DFT results

[DFT-PBEsol] γ′-AlNi3, Nb substituting for Al (NbAl), 1 in every 8 substituted: density of states N(E) averaged over approximately EF ± 0.4 eV = 0.919 states/eV per atom, spin polarization near the Fermi level = -13.84 %, maximum local spin moment = 0.155 μ_B
[hybrid DFT (HSE06)] W2Mo13 in P-1: density of states N(E) averaged over approximately EF ± 0.4 eV = 0.446 states/eV per atom
[hybrid DFT (HSE06)] orthorhombic La2CoO4 in Cmce: density of states N(E) averaged over approximately EF ± 0.4 eV = 0.000 states/eV per atom, maximum local spin moment = 2.647 μ_B [measured: ordered moment = 2.9 μB (for Co)]
[DFT (r2SCAN)] Fe11Co5 in P4/mmm, neutral Fe vacancy (site 1 of 4), 32-atom cell: density of states N(E) averaged over approximately EF ± 0.4 eV = 0.389 states/eV per atom, spin polarization near the Fermi level = -33.30 %, net μ_spin per cell = 75.03 μ_B, maximum local spin moment = 3.006 μ_B
[DFT (r2SCAN)] TaNbVC2 in R3m, P substituting for C (next to 3 Ta and 3 V), 1 in 14: density of states N(E) averaged over approximately EF ± 0.4 eV = 0.454 states/eV per atom
[DFT-PBEsol] CoRhRu in P3m1, trigonal, neutral Rh-on-Ru antisite defect (RhRu), cell size N_atoms = 27: density of states N(E) averaged over approximately EF ± 0.4 eV = 1.288 states/eV per atom, spin polarization near the Fermi level = -9.18 %, maximum local spin moment = 1.486 μ_B
[r2SCAN+SOC] Rh3W in P6_3/mmc, hexagonal, Cu substituting for W (CuW), 1 in every 6 substituted: density of states N(E) averaged over approximately EF ± 0.4 eV = 0.799 states/eV per atom
[r2SCAN+rVV10] Co2IrSc4 in R-3m, rhombohedral, Zn substituting for Co (ZnCo), 1 in every 8 substituted: density of states N(E) averaged over approximately EF ± 0.4 eV = 0.553 states/eV per atom
[DFT (r2SCAN)] hP12-WB2 in P63/mmc, Bi substituting for W, 1 in 16: density of states N(E) averaged over approximately EF ± 0.4 eV = 0.270 states/eV per atom
[HSE06+D3(BJ)] 1T-TaS2 in P-3m1, V substituting for Ta, 1 in 9: density of states N(E) averaged over approximately EF ± 0.4 eV = 0.297 states/eV per atom, spin polarization near the Fermi level = -2.94 %, net μ_spin per cell = 1.765 μ_B, maximum local spin moment = 2.040 μ_B
[DFT-PBEsol] Pt12VNbTi2 in I4/mmm, tetragonal: density of states N(E) averaged over approximately EF ± 0.4 eV = 0.770 states/eV per atom, spin polarization near the Fermi level = 39.04 %, maximum local spin moment = 1.734 μ_B, mixing enthalpy with respect to P4/mmm TiVPt6 and P4/mmm TiNbPt6 = -10.88 meV/atom
[DFT (r2SCAN)] SrY2Al9 in R-3m, neutral Y interstitial, 48-atom cell: density of states N(E) averaged over approximately EF ± 0.4 eV = 0.440 states/eV per atom